Calculated properties

Task: estimate the HSE06 result for N on O's site next to Sc on Hf's site in HfZrO4 in Pc (polar orthorhombic phase, Hf and Zr in alternate (001) planes, charge +3, spin 1/2, on the O site with 2 Hf and 1 Zr at a mean 2.11 Å, about C1 symmetry, nucleus: Sc with 6 O at 1.96 to 2.25 Å and 1 N at 2.29 Å, part of the defect, 2.29 Å from the atom with the most spin) (remark: transition-metal guests' couplings missed their lab check).
Answer: ⁴⁵Sc principal hyperfine coupling constant (smallest in magnitude) -11.3 MHz, eigenvalue of the hyperfine matrix A(⁴⁵Sc) with the middle absolute value -19.9 MHz, principal ⁴⁵Sc hyperfine coupling constant (largest in magnitude) -22.3 MHz and ⁴⁵Sc hyperfine A_iso (core-polarization term) -1.05 MHz

Q: What does HSE06 give for a scandium-for-aluminum substitution paired with a vacant nitrogen site in w-aluminum nitride (charge -2, spin 1/2, about C1 symmetry, nucleus: Sc with 3 N at 2.13 to 2.18 Å, part of the defect and with the most spin) (remark: transition-metal guests' couplings missed their lab check; the orbital term is left out, and may be large)?
A: The ⁴⁵Sc principal hyperfine coupling constant (smallest in magnitude) is -14.9 MHz, the eigenvalue of the hyperfine matrix A(⁴⁵Sc) with the middle absolute value is 17.0 MHz, the principal ⁴⁵Sc hyperfine coupling constant (largest in magnitude) is 89.4 MHz and the ⁴⁵Sc hyperfine A_iso (core-polarization term) is -40.9 MHz.

Q: What does HSE06 give for Sc on Si's site next to vanadium (V, which isn't a vacancy) on Si's site in 4H-SiC in P63mc (4H polytype, charge -1, spin 1/2, on the quasi-cubic site of Si and the quasi-cubic site of Si, about C1 symmetry, nucleus: Sc with 4 C at 2.10 to 2.14 Å, part of the defect, 3.09 Å from the atom with the most spin) (remark: transition-metal guests' couplings missed their lab check)?
A: The ⁴⁵Sc principal hyperfine coupling constant (smallest in magnitude) is -11.0 MHz, the eigenvalue of the hyperfine matrix A(⁴⁵Sc) with the middle absolute value is -12.5 MHz, the principal ⁴⁵Sc hyperfine coupling constant (largest in magnitude) is -17.3 MHz and the ⁴⁵Sc hyperfine A_iso (core-polarization term) is 1.00 MHz.